First-principles data

Crystal; Space group; Functional; Phonon-limited resistivity at 300 K along the most conductive direction (r2SCAN) [micro-ohm cm]; Maximum-to-minimum directional resistivity ratio from the r²SCAN functional; Electrical resistivity due to phonon scattering at 77 K, calculated with Ziman's formula and the r2SCAN functional [micro-ohm cm]; Temperature coefficient of the phonon-limited resistivity at 300 K in r2SCAN [% per K]; τ_Drude(300 K) [fs]; r2SCAN plasma frequency [eV]
BaAl3Si; No. 107; r2SCAN meta-GGA; 20.36; 3.46; 3.70; 0.376; 9.9; 4.30